DFT results

Y2NaAgS4 (yttrium sodium silver sulfide) (space group No. 6) was studied in hybrid DFT (HSE06) (remark: doubtful: it includes the strain energy of another functional's geometry), where its mixing energy relative to YAgS2 and YNaS2 in the P2/m structure equals 5.432 meV/atom.